First-principles data

| crystal | system | theory | remark | result |
|---|---|---|---|---|
| gas-phase Mo(CH3)2Cl2 + Al(CH3)3 ligand-exchange product complex before dissociation into Mo(CH3)3Cl and Al(CH3)2Cl | spin triplet | ωB97X-D3(BJ) | - | Al–Cl distance (bond formed in the reaction) 2.22 Å; bond order (Mayer) of the Al–Cl bond formed on going from reactants to products 0.74 |
| Si (elemental silicon) | B–Au complex (B(Si)–Au(Si)), total magnetic moment 2 μB for q = 0 and 3 μB for q = -1 | HSE06 hybrid DFT | the spin is unsure; the pair isn't bound at some charges | mass-weighted displacement ΔQ between charge states 0 and -1 1.38 amu^½ Å; largest shift in atomic position between the relaxed 0 and -1 charge states 0.09 Å |
| InGaZnO4 (R3m) with Re on 11.1% of the In sites (1.4×10²¹ cm⁻³) | crystal with Ga and Zn in separate layers, periodic array of neutral dopants, at the undoped r2SCAN lattice, no spin-orbit coupling | TASK on r2SCAN geometries | not checked against measurements | calculated band centre of the majority-spin Re d impurity band in the band gap above the VBM 0.77 eV; calculated bottom of the majority-spin Re d level in the gap, above the valence band edge 0.60 eV; calculated top of the spin-majority Re d states within the gap relative to the valence band maximum 0.87 eV; occupation of the in-gap Re d level in the majority-spin channel 100 %; Re site-projected fraction of the majority-channel Re d-like gap level 65 % |
| the gas-phase protolysis RuOF4 + (CH3)3CNH2 → RuO((CH3)3CNH)F3 + HF | - | transition-state theory with Eckart tunneling on PW6B95-D3(BJ)//ωB97X-D3(BJ) | the same calculation in ωB97M-V missed its lab check on rates; overstated, as the saddle lies below the reactants | log10(k∞/cm³ molecule⁻¹ s⁻¹) at 100 °C -9.6; log10(k∞/cm³ molecule⁻¹ s⁻¹) at 200 °C -10.2; log10(k∞/cm³ molecule⁻¹ s⁻¹) at 300 °C -11.0; log10(k∞/cm³ molecule⁻¹ s⁻¹) at 400 °C -11.5 |